[r2SCAN+rVV10 on rescaled r2SCAN geometries] hexagonal Pd2Si [P-62m], O interstitial (O_i), ground-state site, O source: H2O, by-product: H2 (remark: not checked against measurements): E_sol (no ZPE) = 1.93 eV, solution energy including r2SCAN zero-point energy = 1.69 eV
[r²SCAN] tetragonal Al3Ti [I4/mmm], W incorporated on the Ti sublattice (W_Ti) (remark: not checked against measurements): heat of solution of tungsten (references: bulk W and bulk Ti) = 0.70 eV
[r2SCAN on r2SCAN+rVV10 geometries] amorphous AlN network, one Ar atom, energetically preferred site in one glass model, centered 2.19 Å from the nearest atom of the unperturbed network, closest approach Ar–N at 2.46 Å (remark: not checked against measurements; a learned potential made the glass): dissolution energy (referenced to the free gas, negative if favorable) = 3.65 eV
[r2SCAN+rVV10] hydrogenated amorphous SiC with 42 atomic percent hydrogen (simulated as Si40C44H60), one HF molecule, deepest energy well in a single cell, centered 2.23 Å from the closest atom of the undisturbed matrix, with a closest H–H contact of 1.45 Å (remark: not checked against measurements; the glass is a bond-switching model): dissolution energy (referenced to the free gas, negative if favorable) = -0.45 eV, ZPE term in the dissolution energy = 0.06 eV
[RPBE on rescaled r2SCAN geometries] RhSi [Pnma], interstitial B, most stable site, B taken from B2H6 with release of H2 (remark: not checked against measurements): E_sol (no ZPE) = 1.48 eV, solution energy including r2SCAN zero-point energy = 1.15 eV
[r²SCAN] cubic CTa [Fm-3m], Pt incorporated on the Ta sublattice (Pt_Ta) (remark: not checked against measurements): heat of solution of platinum (references: bulk Pt and bulk Ta) = 5.38 eV
[r²SCAN] orthorhombic NiSi [Pnma], Pd incorporated on the Si sublattice (Pd_Si) (remark: not checked against measurements; may not be converged with the cell's size): heat of solution of palladium (references: bulk Pd and bulk Si) = 1.18 eV
[r2SCAN+rVV10] SiBCN glass (H atomic fraction 8%, model stoichiometry Si28B24N54C8H10), one Ar atom, energetically preferred site in one glass model, centered 3.13 Å from the nearest atom of the unperturbed network, closest approach Ar–H at 3.15 Å (remark: not checked against measurements; the glass is a bond-switching model; bonds of the glass change; counted from a lower form of the glass): dissolution energy (referenced to the free gas, negative if favorable) = -0.29 eV, ZPE term in the dissolution energy = 0.01 eV
[HSE06 on r2SCAN geometries] Ba interstitial in hydrogenated amorphous silicon nitride (a-SiN:H, 20 at.% H), in charge state +1, EF = (E_VBM + E_CBM)/2, averaged over the most favourable site per cell (remark: not checked against measurements; the glass is a bond-switching model; charge or spin leaves the guest in some cells): solution energy referenced to the isolated Ba atom = -2.90 eV
[optB86b-vdW on r2SCAN geometries] tetragonal N3Nb4 [I4/mmm], Al incorporated on the N sublattice (Al_N), most stable of the symmetry-inequivalent sites, chemical-potential limits from the pure elements or the onset of spontaneous vacancies, other compounds neglected (remark: not checked against measurements): solution energy of Al under Nb-rich conditions, relative to bulk Al = 4.70 eV, solution energy of Al under N-rich conditions, relative to bulk Al = 7.38 eV
[r2SCAN+rVV10] amorphous SiO2 network, one N2 molecule, energetically preferred site in one glass model, centered 3.2 Å from the nearest atom of the unperturbed network, closest approach N–O at 3.16 Å (remark: not checked against measurements; a learned potential made the glass): dissolution energy (referenced to the free gas, negative if favorable) = -0.25 eV, ZPE term in the dissolution energy = 0.02 eV
[r2SCAN+rVV10 on rescaled r2SCAN geometries] Ta2N [P-31m], interstitial F, most stable site, F next to 4 Ta and 3 N, F taken from HF with release of H2 (remark: not checked against measurements): E_sol (no ZPE) = 2.30 eV, solution energy including r2SCAN zero-point energy = 2.27 eV